| crystal | space group | system | theory | remark | result |
|---|---|---|---|---|---|
| Pt₃PdFe₄ | #99 | - | PBEsol | - | bulk modulus 223 GPa |
| MnGeF₆ | #2 | - | MACE-MPA-0 (machine-learned potential) | - | Hill-averaged shear modulus GH 24.56 GPa; polycrystalline Young's modulus (Hill) 59.65 GPa; highest Γ-point phonon frequency of the simulation cell 609.5 cm-1; Poisson's ratio νH in the Hill approximation 0.214; polycrystalline P-wave velocity 4.435 km/s; polycrystalline transverse sound velocity 2.674 km/s |
| GaBiS₂ | #166 | - | r²SCAN | - | formation energy from the elements -0.3 eV atom⁻¹ |
| Mn₂Co₅Pt | #99 | +3% biaxial strain in the (110) plane, other dimensions held | r²SCAN | - | near-Fermi-level density of states (DOS, window half-width ≈ 0.2 eV) 0.687 states/eV per atom; spin polarisation near the Fermi level -57.66 %; largest on-site spin moment 3.775 Bohr magnetons |
| Cs2MnF5 | P4/mmm | - | LDA+U | not the ground state | theoretical electronic band gap 1.9 eV |
| TmZnSn | #194 | - | r²SCAN | doubtful: the cells may be in different spin or electronic states, so their differences needn't come from the stated change | near-Fermi-level density of states (DOS, window half-width ≈ 0.2 eV) 2.034 states/eV per atom; spin polarisation near the Fermi level -81.72 %; largest on-site spin moment 1.413 Bohr magnetons |
| NbPtIn | #189 | - | WC | - | near-Fermi-level density of states (DOS, window half-width ≈ 0.2 eV) 0.782 states/eV per atom |
| Sc₄AsTeSeS | #74 | Imma order with 100% unlike pairs | r²SCAN | - | ρ 4.916 g/cm³; mean distance to the closest neighbouring atom 2.661 angstrom; lattice constant a 7.725 angstrom; b 11.01 angstrom; lattice parameter c 7.837 angstrom |
| C5H4N2O2 | P21/m | at 4 GPa | LDA | doubtful: this method may have relaxed the cell to another structure than the given one | theoretical direct band gap 2.204 eV |
| Ta₅Ga₃ | #140 | +1.6% biaxial strain in the (110) plane, other dimensions held | PBEsol | - | near-Fermi-level density of states (DOS, window half-width ≈ 0.4 eV) 0.620 states/eV per atom; strain energy 11.37 meV atom⁻¹; mean in-plane stress σ∥ (positive = tensile) 6.801 GPa |
| Hf4MoIr3 | I4/mmm | - | MS1 | - | near-Fermi-level density of states (DOS, window half-width ≈ 0.2 eV) 0.359 states/eV per atom |
| TiZn₂Al₅ | #12 | +1% biaxial strain in the (010) plane | r²SCAN | - | near-Fermi-level density of states (DOS, window half-width ≈ 0.2 eV) 0.307 states/eV per atom; strain energy 1.922 meV atom⁻¹; mean in-plane stress σ∥ (positive = tensile) 1.874 GPa |
| In₄AsSb₃ | #121 | - | SOGGA | - | formation energy from the elements 0.0 eV atom⁻¹ |
| Ge₂Si₁₁C | #44 | at 3 GPa | GFN1-xTB (tight binding) | - | V/N 20 Å³/atom |
| ZnAl4As4S | R3m | -2.4% biaxial strain in the (0001) plane | HSE06 | - | theoretical electronic band gap 1.9 eV |
| V5Se4 | I4/m | +4.5% uniaxial strain along [100] | PBEsol | - | near-Fermi-level density of states (DOS, window half-width ≈ 0.2 eV) 0.698 states/eV per atom; strain energy 11.63 meV atom⁻¹; uniaxial stress (+ tensile, − compressive) 5.721 GPa |
| PdAg₂Se | #63 | - | HSE06 | - | near-Fermi-level density of states (DOS, window half-width ≈ 0.2 eV) 0.099 states/eV per atom |
| FeNiPt₆ | #139 | - | r²SCAN | - | lattice constant a 3.887 angstrom; lattice parameter c 15.29 angstrom; ρ 18.47 g/cm³; mean distance to the closest neighbouring atom 2.654 angstrom |
| Ag₂PdAu₉ | #12 | - | HSE06 | - | near-Fermi-level density of states (DOS, window half-width ≈ 0.4 eV) 0.251 states/eV per atom |
| CdLa5S8 | I-4 | - | PBEsol | - | lowest q = 0 optical phonon frequency ν_opt (minus sign if imaginary) 34.65 cm-1 |
| MgCdY₆Sn₄ | #123 | - | AM05 | doubtful: it includes the strain energy of another functional's geometry | formation energy from the elements -0.5 eV atom⁻¹ |
| Mn₂Zr₂CSn₂ | #139 | - | HSE06 | - | magnetic moment 1.1 μB/atom |
| ZrSnPt₂S₈ | #12 | - | PET-OMat-S (machine-learned potential) | - | formation energy from the elements -0.6 eV atom⁻¹ |
| MgNa2SnS4 | I-4 | - | PBEsol | - | formation energy from the elements -1.0 eV atom⁻¹ |